Calculated properties

monoclinic Sc5GeTe5 (C2/m) by SG4 -> density of states within about 0.4 eV of the Fermi level 0.311 states/eV per atom
orthorhombic CrZrHf2N4 (Pmmm) by HISS -> density of states within about 0.4 eV of the Fermi level 0.214 states/eV per atom, spin polarisation near the Fermi level 1.69 %, largest spin moment on one atom 3.010 μB
Ca4Au3Sb (I4/mmm), Ag substituting for Au (14-fold site), 1 in 12 by r2SCAN+rVV10 -> density of states within about 0.4 eV of the Fermi level 0.431 states/eV per atom
monoclinic Sc6GeS5 (C2/m), point defect P_S (site 3 of 3), substitution level 1/20 by HSE06 -> density of states within about 0.4 eV of the Fermi level 0.349 states/eV per atom
Zn7Ga3 (P-1), neutral Zn vacancy (site 2 of 4), 30-atom cell by r2SCAN+SOC (remark: doubtful) -> density of states within about 0.4 eV of the Fermi level 0.239 states/eV per atom
tetragonal Ag4Au5 (I4/mmm), point defect Hg_Au (next to 4 Ag and 8 Au), substitution level 1/15 by optB88-vdW -> density of states within about 0.4 eV of the Fermi level 0.305 states/eV per atom
tetragonal Al2MoW (P4mm), point defect W_Mo^{×}, 32-site supercell by PBEsol -> density of states within about 0.4 eV of the Fermi level 0.530 states/eV per atom
Sr2Au4AgSn3 (P-4m2), neutral Au vacancy (site 1 of 3), 30-atom cell by r2SCAN+SOC -> density of states within about 0.4 eV of the Fermi level 0.383 states/eV per atom
Ca3GaO (Pm-3m), Ge substituting for Ga, 1 in 8 by r2SCAN (remark: doubtful) -> density of states within about 0.4 eV of the Fermi level 0.484 states/eV per atom
orthorhombic PtRhY (Imma), point defect Va_Rh^{×}, 36-site supercell by HSE06 -> density of states within about 0.4 eV of the Fermi level 0.590 states/eV per atom
PdNi2Sn (P4/mmm), Ag substituting for Pd, 1 in 8 by optPBE-vdW (remark: doubtful: the average over energy may be far from the value at the Fermi level itself, and can even change the other way) -> density of states within about 0.4 eV of the Fermi level 0.592 states/eV per atom
hexagonal SnZnNi6 (P-6m2), point defect Fe_Ni (site 2 of 2), substitution level 1/18 by PBEsol -> density of states within about 0.4 eV of the Fermi level 1.042 states/eV per atom, spin polarisation near the Fermi level -22.74 %, largest spin moment on one atom 2.713 μB
tetragonal GaInPd2 (P4/mmm), point defect Sn_In, substitution level 1/8 by r2SCAN -> density of states within about 0.4 eV of the Fermi level 0.311 states/eV per atom
ZrZn3 (P63/mmc), neutral Zn-on-Zr antisite, 24-atom cell by r2SCAN -> density of states within about 0.4 eV of the Fermi level 0.430 states/eV per atom
monoclinic AuPd3Te8 (C2/m), point defect Va_Te^{×} (site 3 of 3), 36-site supercell by PBEsol -> density of states within about 0.4 eV of the Fermi level 0.508 states/eV per atom
Ba2Sr2Cu (P4/mmm) by AM05 -> density of states within about 0.4 eV of the Fermi level 0.950 states/eV per atom
orthorhombic W3TaS6Se2 (Pmm2), point defect Br_Se, substitution level 1/4 by rev-vdW-DF2 -> density of states within about 0.4 eV of the Fermi level 0.173 states/eV per atom
hexagonal Sc2NS (P6_3/mmc), point defect Va_N^{×}, 32-site supercell by r2SCAN -> density of states within about 0.4 eV of the Fermi level 0.397 states/eV per atom
NiAg2Al5 (R3m), Au substituting for Ag (next to 6 Ag and 6 Al), 1 in 8 by r2SCAN -> density of states within about 0.4 eV of the Fermi level 0.403 states/eV per atom
orthorhombic Al6Cu3Ni2Co (Cmmm), point defect Pt_Ni, substitution level 1/4 by PBEsol -> density of states within about 0.4 eV of the Fermi level 0.325 states/eV per atom, spin polarisation near the Fermi level -2.33 %
orthorhombic SnGaMg14 (Amm2), point defect Ga_Mg^{×} (site 2 of 7), 32-site supercell by EV93 -> density of states within about 0.4 eV of the Fermi level 0.398 states/eV per atom
monoclinic Ge4Bi3InTe10 (Pm), point defect Ge_Te^{×} (site 10 of 10), 36-site supercell by rVV10 (remark: doubtful: the average over energy may be far from the value at the Fermi level itself, and can even change the other way) -> density of states within about 0.4 eV of the Fermi level 0.331 states/eV per atom
rhombohedral InAgSe2 (R-3m), point defect Te_Se, substitution level 1/26 by HSE06 -> density of states within about 0.4 eV of the Fermi level 0.245 states/eV per atom
cubic Ni4Ru3FeNb4Mg4 (P-43m) by BEEF-vdW -> density of states within about 0.4 eV of the Fermi level 0.818 states/eV per atom, energy of mixing from MgNbRuNi and MgNbFeNi in the F-43m structure 2.115 meV/atom